DFT results

[PBE] TiGeSi(110) slab (space group F222), 8.4 Å film: workfunction = 4.0 eV
[PBEsol] wurtzite aluminum nitride (space group P63mc), Mg_Al defect, under -0.5% of biaxial strain in the (0001) plane, 1 in 18 (remark: doubtful): cell spin magnetic moment = 0.926 Bohr magnetons